r²SCAN+rVV10 run on cluster of 3 aluminum atoms on the ruthenium (0001) surface with a quarter monolayer of oxygen ordered (2×2) in hcp hollow sites (remark: the slab's magnetism may be an artefact; this method missed its lab check; reactions weren't searched for, so a lower one may exist) finished: energy of a surface-bond-breaking form relative to the ground-state intact form = -2.40 eV
r²SCAN+rVV10 run on a 6-atom Ir cluster on Si(111), with one CH3 on each top Si atom (remark: this method missed its lab check; reactions weren't searched for, so a lower one may exist) finished: energy of a surface-bond-breaking form relative to the ground-state intact form = -3.36 eV